Simulation summary

At the DFT-PBEsol level, Co-site Fe (Fe_Co) (site 3 of 3) in Co7IrSi8 (R3, No. 146) (1 in 14) shows a DOS within ~0.4 eV of EF of 0.508 states/eV per atom. At the AM05 level, a neutral O self-interstitial (O_i) in Ta2TiK3O9 (P-3m1, No. 164) (30-atom cell) shows a DOS within ~0.4 eV of EF of 0.254 states/eV per atom.